Computed values

[r²SCAN] Ba2Zn7(AsO4)6 (P-3, No. 147): bulk modulus = 70 GPa
[r2SCAN+rVV10] CdIn2As2Te (P3m1): density = 5.70 g/cm³, energy above competing phases = 33 meV/atom, cohesive energy = 2.92 eV/atom